- Rh₃ThB (Pm-3m): phonons alone in PBEsol, at 300 K electron mean free path at 300 K 67.8 nm
- InNi₅P (P4/mmm): phonons alone in PBEsol, at 300 K electron mean free path at 300 K 23.8 nm
- Ti₂CsAs₂H (P4/mmm): phonons alone in PBEsol, at 300 K electron mean free path at 300 K 5.9 nm
- ullmannite-type PdSbS (P2₁3): phonons alone in PBEsol, at 300 K electron mean free path at 300 K 9.0 nm
- La3PdAl3Ge2 (P-62m): phonons alone in PBEsol, at 300 K electron mean free path at 300 K 3.8 nm
- Ag₂OsSc₂ (I4/mmm): phonons alone in PBEsol, at 300 K electron mean free path at 300 K 11.5 nm
- LaTcSi (P4/nmm): phonons alone in PBEsol, at 300 K electron mean free path at 300 K 3.4 nm
- CuPt (P6₃/mmc): phonons alone in PBEsol, at 300 K electron mean free path at 300 K 21.8 nm